Calculated properties

r2SCAN ΔSCF run on ordered Hf0.5Zr0.5O2 (Pc), Y atom occupying a Hf lattice site next to an Y atom occupying a Zr lattice site, polar orthorhombic phase, Hf and Zr in alternate (001) planes, charge 0, atom: Y with 8 O at 2.15 to 3.03 Å, part of the defect (remark: such values missed their lab check, which had only other elements) finished: Y 3d BE shift referenced to the yttrium-on-hafnium defect with charge -1 = 0.12 eV, initial-state contribution to the Y 3d core-level shift relative to substitutional Y on the Hf site in charge state -1 = 0.10 eV, final-state contribution to the Y 3d core-level shift relative to Y on the Hf site in charge state -1 = 0.02 eV
HSE06 ΔSCF on r2SCAN geometries run on monoclinic HfO2, Nb atom occupying a Hf lattice site next to an Y atom occupying a Hf lattice site, charge 0, atom: Y with 7 O at 2.15 to 2.33 Å, part of the defect (remark: such values missed their lab check, which had only other elements) finished: Y 3d BE shift referenced to the yttrium-on-hafnium defect with charge -1 = 0.34 eV
PBEsol ΔSCF on r2SCAN geometries run on bixbyite Y2O3, Al atom occupying an Y lattice site next to an O-site vacancy, charge +2, on the Y site with 6 O at 2.25 to 2.33 Å, atom: Y with 5 O at 2.15 to 2.30 Å, 2.4 Å from the defect (remark: such values missed their lab check, which had only other elements) finished: ΔE_B(Y 3d) relative to the same site in the perfect lattice = 0.78 eV, Y 3d core-level shift with respect to the site-averaged pristine bulk value = 0.75 eV